Crystal & Symmetry & Case & Theory & Electronic DOS in a window of about ±0.2 eV centered on the Fermi energy [states/eV per atom] \\
\hline
CaCu9Cd2 & P4/mbm & (100) surface, 12.4 Å slab & HISS & 0.217 \\